DFT results

| Crystal | Space group | Functional | CBM effective mass [m_0] |
|---|---|---|---|
| hexagonal Ba1 Mg7 O8 | P6̄m2, no. 187 | PBEsol | 0.28 |